## Al₆GaAs₅Sb₂ [R3m]
r2SCAN results
remark: doubtful: it includes the strain energy of another functional's geometry
energy of formation: -0.47 eV per atom

## AlAuMn₆C₂ [P4/mmm]
MACE-MPA-0 (machine-learned potential) results
energy of formation: -0.14 eV per atom

## In₂ScYN₄ [Pmmm]
TPSS results
remark: doubtful: it includes the strain energy of another functional's geometry
energy of formation: -0.80 eV per atom

## Re₂Pt₂Se₇Te [Pm]
PBE+D3(BJ) results
energy of formation: 0.00 eV per atom

## Al₂ScLaO₆ [P3̄m1]
MACE-MPA-0+D3(BJ) (machine-learned potential) results
energy of formation: -3.33 eV per atom

## VMo7N8 [P3m1]
SevenNet-0 (machine-learned potential) results
energy of formation: -0.56 eV per atom

## Ni₂Pd₂Rh₃ [R3m]
MACE-MPA-0 (machine-learned potential) results
energy of formation: 0.05 eV per atom

## InGa2N3 [P3m1]
PBEsol+D3(BJ) results
remark: doubtful: it includes the strain energy of another functional's geometry
energy of formation: -0.54 eV per atom

## Al₄TeSe₂S [P3m1]
PBE+D3(BJ) results
energy of formation: -0.59 eV per atom

## Cu₂PI [P3m1]
PBEsol+D3(BJ) results
energy of formation: 0.11 eV per atom

## monoclinic Ni₄B₃
PET-OMat-S (machine-learned potential) results
energy of formation: -0.27 eV per atom
measured: Ni4B3 (orthorhombic, Pnma): formation enthalpy -179.1 kJ/mol (298 K)

## Al₃Nb₄C₆ [P6₃/mmc]
r2SCAN results
energy of formation: -0.49 eV per atom

## ZnMgO₂ [Pmc2₁]
SevenNet-l3i5 (machine-learned potential) results
energy of formation: -2.04 eV per atom

## TiPbBr₆ [R3]
PBE+D3(BJ) results
energy of formation: -1.28 eV per atom

## Pt₄As₇Sb [R3]
LDA results
remark: doubtful: it includes the strain energy of another functional's geometry
energy of formation: -0.47 eV per atom

## HfSi6C7 [R3m]
PBE results
energy of formation: -0.18 eV per atom

## Ru6Ir [P-3m1]
r2SCAN results
energy of formation: -0.02 eV per atom

## NaSH [R3m]
LDA results
energy of formation: -0.86 eV per atom
measured: NaSH (II, R-3m): formation enthalpy -56.5 kcal/mol

## MgSnO2 [P4/nmm]
PBE results
remark: doubtful: it includes the strain energy of another functional's geometry
energy of formation: -1.61 eV per atom

## Al₆TaTi [C2/m]
PET-OMat-S (machine-learned potential) results
energy of formation: -0.36 eV per atom

## Ta₄Ge₃C [P4̄3m]
PBEsol results
energy of formation: 0.76 eV per atom

## FeMgO₃ [R3̄]
LDA results
remark: doubtful: it includes the strain energy of another functional's geometry
energy of formation: -2.22 eV per atom

## Cu₆PtNi [Fm3̄m]
PET-OMat-S (machine-learned potential) results
energy of formation: -0.06 eV per atom

## RhCo3 [Cmc21]
PBE results
energy of formation: 0.03 eV per atom